Computed values

## monoclinic HfO2, copper–calcium complex (Cu_i–Ca_Hf), charge +2, spin 1/2, about C1 symmetry, nucleus: O with 2 Hf at 2.07 to 2.10 Å, 1 O at 2.30 Å and 1 Ca at 2.37 Å, with the most spin
r2SCAN on HSE06 geometries results
¹⁷O nuclear quadrupole coupling e²Qq/h: -8.35 MHz
net unpaired spin inside the atomic Voronoi polyhedron: 0.498 electrons